DFT results

When Ge at the Bi position in Na-Bi compound NaBi2 (Fd-3m) (substituted fraction x = 1/16) is calculated with r2SCAN (remark: doubtful), the density of states within about 0.4 eV of the Fermi level is 0.250 states/eV per atom. We ran PET-OMat-S (machine-learned potential) on a (10-10)-oriented surface of Pt-Pd-Zn compound Pt3Pd2Zn4 (P-3m1) (slab thickness = 11.1 Å) and found that its surface energy is 1.4 J/m². We ran LDA on Nb at the Ta position in tantalum iron phosphide Ta4FeP (P4/mcc) (substituted fraction x = 1/16) and found that its density of states within about 0.4 eV of the Fermi level is 0.864 states/eV per atom. When an isolated sheet of GeSSe (P2_1/c) (layer number N = 1) is calculated with SCAN+rVV10, the ionization potential is 6.3 eV. We ran r2SCAN on the Ti-Co compound Ti4Co3 (R-3) and found that its density of states within about 0.4 eV of the Fermi level is 0.793 states/eV per atom, its spin polarisation near the Fermi level is 36.71 % and its largest spin moment on one atom is 1.330 μB. When a (001)-oriented surface of titanium niobium carbide TiNb4C4 (I4/m) (slab thickness = 8.9 Å) is calculated with HSE06, the work function is 3.7 eV. We ran r2SCAN on CoRhAs2 (P21/m) and found that its energy of formation is -0.4 eV per atom. We ran HISS on Ta6VMo5C2N6 (Cm) (far pair) (remark: doubtful: it includes the strain energy of another functional's geometry) and found that its interaction energy of the pair (negative for attraction) is 0.113 eV.